Computed values

Formula; Symmetry; System; Functional; Remark; Result
AlB4N5; I-4, No. 82; neutral O_{i}, 30-atom cell; LDA; -; "calculated widest band gap in the vicinity of the Fermi level 3.811 eV; calculated HOMO-LUMO gap 3.811 eV"
Sr2Pb4Te3Se3; C2/m, No. 12; -; HSE06; -; heat of formation -1.02 eV per atom
Ta4CN3; P-6m2; -; PET-MAD-S 1.6 (machine-learned potential); without LO-TO splitting; highest Γ-point phonon frequency 847 1/cm
(100) LaBS3 surface; P2_1/m, No. 11; 5.0 Å film; TASK; -; valence band maximum below the vacuum level 5.88 eV